- In4YLi3 [Fmm2, orthorhombic]: DFT (r2SCAN) compression modulus 42 GPa
- Er4GeTe3 [Cmmm, orthorhombic]: DFT (r2SCAN) compression modulus 68 GPa
- Fe4GeAs3 [Pm]: DFT (r2SCAN) compression modulus 85 GPa
- MgCu4Sn-type Ni4MgY: DFT (PBEsol) compression modulus 139 GPa
- brownmillerite-type Fe2Sr2O5 [Ima2, orthorhombic]: r²SCAN+U compression modulus 128 GPa
- Be2AuRu [Fm-3m, cubic]: r²SCAN+rVV10 compression modulus 215 GPa
- YAl3Ge3 [R-3]: DFT (r2SCAN) compression modulus 67 GPa
- W2Y2C3 [C2/m, monoclinic]: DFT (r2SCAN) compression modulus 178 GPa
- Ti3ZnB4 [Pmmm]: DFT (r2SCAN) compression modulus 201 GPa
- In3Se2S2 [C2/m, monoclinic]: r²SCAN+rVV10 compression modulus 53 GPa
- CaZn5 [P6/mmm]: DFT (r2SCAN) compression modulus 73 GPa
- Al2GaTe3 [C2/m, monoclinic]: r²SCAN+D4 compression modulus 20 GPa
- Sr2Rh12Si7 [P-6]: DFT (r2SCAN) compression modulus 184 GPa
- InCuSeS [I212121, orthorhombic]: DFT (r2SCAN) compression modulus 67 GPa
- CdSc2N [Cmcm, orthorhombic]: DFT (r2SCAN) compression modulus 103 GPa
- LiFe6Ge6 [P6/mmm]: DFT (r2SCAN) compression modulus 125 GPa